According to RPBE on r²SCAN geometries, a struck N lattice atom in Si3N4 (β-Si3N4 structure, off the threefold axes, bonded to 3 Si, 182-atom cell at 0 K, kicked along [-0.5 1 -0.5 -0.02], 62° from pointing at a bonded neighbour, on a line that passes 0.0 Å from the N atom 4.8 Å ahead, one trajectory after a recoil of 29.7 eV) (remark: not checked against measurements) has a potential energy over the perfect crystal's (at the trajectory's highest frame) of 23.78 eV.
According to r²SCAN+rVV10, the band of the O-H stretch of hydrogen-bonded OH bonded to two Hf (the higher in wavenumber of 2 such; one mode per cell) at the reacting site after the step O-H* + MoO2Cl2 → O-MoO2Cl* + HCl on hydroxylated (-111) surface of monoclinic HfO2 with 2.3 terminal OH/nm² and 2.3 bridging OH/nm² (1.3 nm² cell) (remark: such values missed their lab check in r2SCAN+rVV10; the product may have lower forms; rough for a hydrogen-bonded group) has an anharmonic wavenumber (Morse estimate) of 3469 cm-1.
At the RPBE on r²SCAN+rVV10 geometries level, a tetragonal PbZr0.5Ti0.5O3(001) film (space group P4mm) between two short-circuited MoO2-terminated SrMoO3(001) electrodes (17 cation planes thick, ending in PbO, ordered alloy, cubic perovskite SrMoO3 strained to fit the film, abrupt single-domain model) (remark: the same calculation in HSE06 missed its lab check; sensitive to spin; carriers spilled into the film in r2SCAN+rVV10, so barriers and fields reflect a pinned band edge, not the interface) shows an electron barrier (interface that the polarization points away from) of 0.70 eV, an electron barrier (interface that the polarization points toward) of -0.40 eV, a hole barrier (interface that the polarization points away from) of 1.81 eV and a hole barrier (interface that the polarization points toward) of 2.90 eV.
At the r²SCAN with semicore states level, an O atom (bonded to 4 Zn at 1.95 to 2.02 Å) in gallium zinc oxide (amorphous, 1 Ga per 2 Zn) (defect-free, quenched sample 2) (remark: such values missed their lab check; a learned potential made the glass) shows a quadrupole coupling C_Q of ¹⁷O of 3.97 MHz.
According to rev-vdW-DF2//r²SCAN+rVV10, the reaction [C4H7O]* + Ru(tmm)(CO)3 → [C4H7O]Ru(tmm)(CO)2* + CO (Ru(tmm)(CO)3 = tricarbonyl(trimethylenemethane)ruthenium) at a full inhibitor layer of butanal (bound by butanal → C4H7O* + ½ H2; 3.8 per nm²) on bare Ru(0001) (1.57 nm² cell) (remark: not checked against measurements; from a constrained structure, not a true saddle) has a transition-state energy (relative to the separated reactants) of 2.03 eV and an activation barrier (from the adsorbed state) of 2.55 eV.
At the r²SCAN on HSE06 geometries level, a substitutional Ga impurity at the Si site in 4H-SiC (space group P6_3mc) (4H polytype, charge 0, spin 1/2, on the hexagonal site of Si, about C1 symmetry, nucleus: Si with 4 C at 1.85 to 1.89 Å, 1.85 Å from the atom with the most spin) shows a net spin on the atom (in its Voronoi cell) of 0.000 electrons.
According to PW6B95-D3(BJ)//ωB97X-D3(BJ), the exchange reaction ScCl3(g) + AlH3(g) → ScHCl2(g) + AlH2Cl(g) (remark: not checked against measurements) has a reaction enthalpy at 298 K of 58.6 kJ/mol.
According to CCSD(T)//ωB97X-D3(BJ), gas-phase BH3(CO) fragmentation yielding BH3 and CO (remark: not checked against measurements) has a bond dissociation energy at 0 K of 0.95 eV.
At the r²SCAN molecular dynamics level, one impact of a neutral 25 eV Ar atom on initially bare Cu(111), after adding 9.1 Cl per nm² (incident along the normal, aimed at a point 0.1 Å from the middle of the widest gap between the top atoms, on a line that passes 0.09 Å from Cu 0.5 Å below the top and 1.39 Å from Cu 2.5 Å below the top, slab at 0 K, depths below the host's highest atom, negative above it) (remark: one trajectory, not a mean) shows a kinetic energy of the slab (at 46.6 fs) of 11.67 eV, a kinetic energy of the slab (at 62.5 fs) of 14.35 eV, a kinetic energy of the slab (at 79.1 fs) of 11.27 eV, a kinetic energy of the slab (at 95.2 fs) of 10.34 eV, a kinetic energy of the slab (at 111.1 fs) of 8.79 eV and a kinetic energy of the slab (at 154.8 fs) of 6.97 eV.
At the DD-r²SCAN level, a pair made of a substitutional Sc impurity at the Ga site and the N vacancy in wurtzite GaN (net spin 0 μB at charge +1 and 1 μB at charge 0) shows a mass-weighted displacement ΔQ between the charge states (+1/0) of 2.34 amu^½ Å and a largest displacement of an atom between the charge states (+1/0) of 0.13 Å.
According to a collision-limit estimate on PBE0-D3(BJ), the gas-phase reaction SiBr(OMe)3 → SiBr(OMe)2 + OMe (remark: not checked against measurements) has a log10 of an upper bound on the high-pressure rate constant in s⁻¹ (200 °C) of -32.4, a log10 of an upper bound on the high-pressure rate constant in s⁻¹ (300 °C) of -23.3 and a log10 of an upper bound on the high-pressure rate constant in s⁻¹ (400 °C) of -16.9.
According to ωB97M-V//ωB97X-D3(BJ), ion-pair production in the gas phase (e + PtI3 → PtI2⁺ + I⁻ + e) (remark: not checked against measurements) has a thermochemical threshold energy at 0 K of 7.52 eV.